First-principles data

crystal, case, functional, remark, result
clean Co(0001) surface, "N atom (bonded to 2 C and Si, and to Co of the surface; one of 2 alike) of intact adsorbed SiMe2(NMe2)2, coverage = 1.19/nm2", PBEsol ΔSCF on r2SCAN+rVV10 geometries, "its lab check passed, but had no case like this; the hole is probably overscreened in this small cell", N 1s core-level binding energy relative to EF (calibrated against one experimental peak) 399.58 eV
amorphous layers of HfO2 and SiO2 between TiN(001) contacts with 1.7 × 10¹⁴ cm⁻² of additional oxygen, N atom (bonded to 5 Ti at 2.08 to 2.14 Å; in the electrode's outer plane against the amorphous SiO2) in a stack, PBEsol ΔSCF on r2SCAN geometries, atoms' shifts narrowly missed their lab check; one small model of the interface, "N 1s core-level binding energy referenced to EF and calibrated against one experimental peak 396.80 eV; N 1s core-level shift relative to the mean binding energy inside the electrode -0.59 eV; N 1s BE shift due to initial-state effects, relative to the average BE inside the electrode -0.48 eV; final-state effect on the nitrogen 1s binding energy relative to the average inside the electrode -0.11 eV"
amorphous SiO2 on amorphous InGaZnO4, "added N atom (bonded to 1 Si at 1.69 Å, 1 Ga at 1.90 Å and 1 In at 2.09 Å; 0.9 Å into the amorphous InGaZnO4 from the interface) at an O vacancy with added N (charge -1; 0.9 Å into the amorphous InGaZnO4 from the interface) in a stack", HSE06 ΔSCF, atoms' shifts narrowly missed their lab check; one small model of the interface, N 1s core-level binding energy referenced to the a-InGaZnO4 VBM (calibrated against one experimental line) 393.00 eV
clean (0001) face of Al2O3 in the alpha phase, "N atom (bonded to 2 C and Zr) of intact adsorbed ZrCp(NMe2)3, coverage = 0.73/nm2", HSE06 ΔSCF on r2SCAN+rVV10 geometries, "its lab check passed, but had no case like this; partly dissociated, with a bond stretched by over 18%; at best metastable, as a reacted form is lower", binding energy Eb of the nitrogen 1s level with respect to the vacuum level of the surface without adsorbates (calibrated to one measured line) 402.88 eV
"Mo(110), with half a layer of O in threefold hollows (2×1)", "N atom (bonded to 2 H and N, and to Mo of the surface; one of 2 alike) of intact adsorbed N2H4, coverage 0.89 per nm²", r2SCAN ΔSCF on r2SCAN+rVV10 geometries, -, N 1s core-level binding energy relative to EF (calibrated against one experimental peak) 401.23 eV
amorphous SiO2 with 4.1 OH per nm², "N atom (in C6H20AlN3; bonded to H, 2 C and Al) of reacted Al(NMe2)3 (turned into C6H20AlN3 (with H2 from the slab, on O)), coverage 0.69 per nm²", PBEsol ΔSCF on r2SCAN+rVV10 geometries, "its lab check passed, but had no case like this; one small patch, and a learned potential made the glass; the surface is metastable, as it has a lower form; other products may be lower", binding energy Eb of the nitrogen 1s level with respect to the vacuum level of the surface without adsorbates (calibrated to one measured line) 406.70 eV
"hydroxylated monoclinic HfO2(001), with 7.6 bridging OH per nm²", "N atom (in C8H25HfN4; bonded to H, 2 C and Hf; donating an H bond to O) of reacted Hf(NMe2)4 (turned into C8H25HfN4 (with H from the slab, on Hf and O)), coverage 0.95 per nm²", r2SCAN ΔSCF on r2SCAN+rVV10 geometries, "its lab check passed, but had no case like this; other products may be lower", binding energy Eb of the nitrogen 1s level with respect to the vacuum level of the surface without adsorbates (calibrated to one measured line) 404.69 eV
clean β-Si3N4(0001) surface, "surface N atom (bonded to H and 2 Si; 0.3 Å below the adsorbate-free surface's top heavy atom) beside reacted HCl (split into Cl (on Si) and H (on N)), coverage = 0.67/nm2", PBEsol ΔSCF on r2SCAN+rVV10 geometries, "its lab check passed, but had no case like this; the surface is metastable, as it has a lower form; other products may be lower", binding energy Eb of the nitrogen 1s level with respect to the vacuum level of the surface without adsorbates (calibrated to one measured line) 403.64 eV; nitrogen 1s core-electron binding energy shift (ΔCEBE) from the same level in the substrate 0.83 eV
Ru(0001) fully covered with fcc-site H, "N atom (in C6H18N3Sn; bonded to 2 C and Sn; one of 2 alike) of reacted Sn(NMe2)4 (split into C6H18N3Sn (on Ru) and C2H7N (with H from the slab, with no bond to the surface)), coverage = 0.99/nm2", r2SCAN ΔSCF on r2SCAN+rVV10 geometries, "its lab check passed, but had no case like this; other products may be lower; a charge-transfer final state, so the main line may lie higher", N 1s core-level binding energy relative to EF (calibrated against one experimental peak) 397.36 eV
"Ge(100)-(2×1), with one H on each dimer atom", "N atom (in C9H24HfN3; bonded to 2 C and Hf; one of 3 alike) of the adsorbed product of the step Ge-H* + Hf(NEtMe)4 → Ge-Hf(NEtMe)3* + HNEtMe, coverage 0.78 per nm²", HSE06 ΔSCF on r2SCAN+rVV10 geometries, "its lab check passed, but had no case like this; the product may have lower forms", binding energy Eb of the nitrogen 1s level with respect to the vacuum level of the surface without adsorbates (calibrated to one measured line) 402.63 eV
Cl–Si(100)(2×1) with one Si–Cl bond per dimer atom, "N atom (bonded to 3 C; one of 2 alike) of intact adsorbed 1,3-dimethylimidazol-2-ylidene, coverage = 0.85/nm2", HSE06 ΔSCF on r2SCAN+rVV10 geometries, "a bond of the surface opens; less sure, as electrons probably drifted into a level that the hole pulls down", binding energy Eb of the nitrogen 1s level with respect to the vacuum level of the surface without adsorbates (calibrated to one measured line) 406.92 eV
clean (110) surface of NiAl, "N atom (bonded to H, N and C) of intact adsorbed benzotriazole, coverage = 1.08/nm2", PBEsol ΔSCF on r2SCAN+rVV10 geometries, "its lab check passed, but had no case like this", N 1s core-level binding energy relative to EF (calibrated against one experimental peak) 401.11 eV
gaseous tetrakis(dimethylamido)hafnium (Hf(NMe2)4), "N atom (bonded to 2 C and Hf; one of 4 alike), isolated molecule", HSE06 ΔSCF on r2SCAN+rVV10 geometries, "its lab check passed, but lacked some of these elements", "N 1s BE (vs. E_vac, one-point calibration to experiment) 403.00 eV; ΔBE(N 1s) vs. gas-phase NH3 (reference N bonded to 3 H) -2.52 eV"
gaseous pentakis(dimethylamido)niobium (Nb(NMe2)5), "N atom (bonded to 2 C and Nb; N-C 1.44 to 1.45 Å, N-Nb 2.03 Å; one of 4 alike), free gas-phase molecule", HSE06 ΔSCF on r2SCAN+rVV10 geometries, "its lab check passed, but lacked some of these elements", "N 1s BE (vs. E_vac, one-point calibration to experiment) 402.70 eV; ΔBE(N 1s) vs. gas-phase NH3 (reference N bonded to 3 H) -2.82 eV"
pristine NiSi(010) in the Pnma setting with b as the smallest lattice parameter, "N atom (bonded to 2 H, and to Si of the surface) of intact adsorbed NH2, coverage = 0.89/nm2", r2SCAN ΔSCF on r2SCAN+rVV10 geometries, "its lab check passed, but had no case like this; the thin slab distorts; the surface is metastable, as it has a lower form", N 1s core-level binding energy relative to EF (calibrated against one experimental peak) 397.89 eV
clean Rh(111) surface, "N atom (bonded to N and C, and to Rh of the surface) of intact adsorbed benzotriazole, coverage = 1.01/nm2", PBEsol ΔSCF on r2SCAN+rVV10 geometries, "its lab check passed, but had no case like this", N 1s core-level binding energy relative to EF (calibrated against one experimental peak) 398.76 eV
clean (100) surface of TiN, "N atom (bonded to C and N, and to Ti of the surface) of intact adsorbed 1,2,4-triazole, coverage = 0.86/nm2", RPBE ΔSCF on r2SCAN+rVV10 geometries, "its lab check passed, but had no case like this", N 1s core-level binding energy relative to EF (calibrated against one experimental peak) 400.30 eV; nitrogen 1s core-electron binding energy shift (ΔCEBE) from the same level in the substrate 3.08 eV
Ir(111) slab with a p(2×2) array of O adatoms in threefold fcc positions (¼ monolayer), "N atom (bonded to 3 F, and to Ir of the surface) of intact adsorbed NF3, coverage = 0.98/nm2", r2SCAN ΔSCF on r2SCAN+rVV10 geometries, "its lab check passed, but had no case like this; at best metastable, as a reacted form is lower", N 1s core-level binding energy relative to EF (calibrated against one experimental peak) 405.25 eV
gaseous imidazole, "N atom (bonded to H and 2 C), isolated molecule", RPBE ΔSCF on r2SCAN+rVV10 geometries, -, "N 1s BE (vs. E_vac, one-point calibration to experiment) 406.63 eV; ΔBE(N 1s) vs. gas-phase NH3 (reference N bonded to 3 H) 1.11 eV"
clean (110) surface of RuAl, "N atom (in N2; bonded to N) of reacted N2O (split into N2 (on Ru) and O (on Al and Ru)), coverage = 1.00/nm2", r2SCAN ΔSCF on r2SCAN+rVV10 geometries, "its lab check passed, but had no case like this; other products may be lower", N 1s core-level binding energy relative to EF (calibrated against one experimental peak) 398.58 eV
clean (10-10) surface of GaN, "N atom (in C6H18HfN3; bonded to 2 C and Hf) of the adsorbed product of the step Hf(NMe2)4 → Hf(NMe2)3* + NMe2*, coverage = 1.01/nm2", PBEsol ΔSCF on r2SCAN+rVV10 geometries, "its lab check passed, but had no case like this; the product may have lower forms", binding energy Eb of the nitrogen 1s level with respect to the vacuum level of the surface without adsorbates (calibrated to one measured line) 403.48 eV; nitrogen 1s core-electron binding energy shift (ΔCEBE) from the same level in the substrate 1.40 eV
AlN(0001) with 75% NH2 and 25% NH3 on the top-layer Al sites, "surface N atom (bonded to 3 H and Al; donating an H bond to Br, donating 2 H bonds to N; 0.1 Å below the adsorbate-free surface's top heavy atom) beside reacted HBr (split into Br (with no bond to the surface) and H (on N)), coverage = 1.00/nm2", PBEsol ΔSCF on r2SCAN+rVV10 geometries, "its lab check passed, but had no case like this; the slab has an unscreened polarization field; the slab's own field lowers the top's lines by roughly 0.55 eV against the substrate's; other products may be lower", binding energy Eb of the nitrogen 1s level with respect to the vacuum level of the surface without adsorbates (calibrated to one measured line) 402.90 eV; nitrogen 1s core-electron binding energy shift (ΔCEBE) from the same level in the substrate 2.05 eV
Si(001)–SiO2 interface, added N atom (bonded to 2 H at 1.01 Å and 1 Si at 1.71 Å; 2.7 Å into the amorphous SiO2 from the interface) at a Si dangling bond (backed by three O) with added NH2 (charge 0; 2.7 Å into the amorphous SiO2 from the interface) in a stack, PBEsol ΔSCF on HSE06 geometries, atoms' shifts narrowly missed their lab check; one small model of the interface, "N 1s core-level binding energy referenced to the Si VBM, calibrated against one measured line 399.08 eV"
amorphous ZrO2 film with TiN(001) top and bottom electrodes and 5.2 × 10¹⁴ cm⁻² of extra oxygen, N atom (bonded to 6 Ti at 2.11 to 2.23 Å; 2.2 Å into the electrode from the electrode's outer plane) in a stack, r2SCAN ΔSCF, atoms' shifts narrowly missed their lab check; one small model of the interface, N 1s core-level binding energy referenced to EF and calibrated against one experimental peak 396.93 eV; N 1s core-level shift relative to the mean binding energy inside the electrode -0.35 eV
amorphous InGaZnO4 with a surface OH density of 6.9 nm⁻², "N atom (bonded to 2 C and Zr; accepting an H bond from O; one of 3 alike) of intact adsorbed Zr(NMe2)4, coverage = 0.86/nm2", HSE06 ΔSCF on r2SCAN+rVV10 geometries, "its lab check passed, but had no case like this; one small patch, and a learned potential made the glass; the surface is metastable, as it has a lower form; at best metastable, as a reacted form is lower", binding energy Eb of the nitrogen 1s level with respect to the vacuum level of the surface without adsorbates (calibrated to one measured line) 402.72 eV
bare W(110), "N atom (in C2H6N; bonded to 2 C, and to 2 W of the surface) of the adsorbed product of the step SiMe3(NMe2) → SiMe3* + NMe2*, coverage 0.88 per nm²", PBEsol ΔSCF on r2SCAN+rVV10 geometries, "its lab check passed, but had no case like this; the product may have lower forms", N 1s core-level binding energy relative to EF (calibrated against one experimental peak) 398.83 eV
gaseous nitrosyl fluoride (FNO), "N atom (bonded to O and F), isolated molecule", RPBE ΔSCF on r2SCAN+rVV10 geometries, -, "N 1s BE (vs. E_vac, one-point calibration to experiment) 412.65 eV; ΔBE(N 1s) vs. gas-phase NH3 (reference N bonded to 3 H) 7.13 eV"
gaseous pyridine, "N atom (bonded to 2 C), free gas-phase molecule", RPBE ΔSCF on r2SCAN+rVV10 geometries, -, "N 1s BE (vs. E_vac, one-point calibration to experiment) 404.48 eV; ΔBE(N 1s) vs. gas-phase NH3 (reference N bonded to 3 H) -1.04 eV"
bare C54-TiSi2(001), "N atom (in C2H6N; bonded to 2 C, and to Ti of the surface; one of 2 alike) of reacted Sn(NMe2)4 (split into C2H6NSn (on Si and Ti), 2 × C2H6N (on Ti) and C2H6N (on Si)), coverage 0.64 per nm²", PBEsol ΔSCF on r2SCAN+rVV10 geometries, "its lab check passed, but had no case like this; the thin slab distorts; the surface is metastable, as it has a lower form; other products may be lower", N 1s core-level binding energy relative to EF (calibrated against one experimental peak) 398.05 eV
H-terminated Si0.5Ge0.5(100)-(2×1) (one H per dimer atom), "N atom (in C6H18N3Zr; bonded to 2 C and Zr; one of 3 alike) of the adsorbed product of the step Si-H* + Zr(NMe2)4 → Si-Zr(NMe2)3* + HNMe2, coverage = 0.82/nm2", PBEsol ΔSCF on r2SCAN+rVV10 geometries, "its lab check passed, but had no case like this; one random arrangement of the alloy; the product may have lower forms", binding energy Eb of the nitrogen 1s level with respect to the vacuum level of the surface without adsorbates (calibrated to one measured line) 403.01 eV
"gaseous 1,4-di-tert-butyl-1,4-diazabutadiene (tBu-dad)", "N atom (bonded to 2 C; one of 2 alike), free gas-phase molecule", PBEsol ΔSCF on r2SCAN+rVV10 geometries, -, "N 1s BE (vs. E_vac, one-point calibration to experiment) 403.98 eV; ΔBE(N 1s) vs. gas-phase NH3 (reference N bonded to 3 H) -1.54 eV"